Calculated properties

the gas-phase dissociation TaCl2Br3⁺ (rearranged) → TaClBr3⁺ + Cl by ωB97M-V//ωB97X-D3(BJ) (remark: not checked against measurements) => E_diss at 0 K 1.12 eV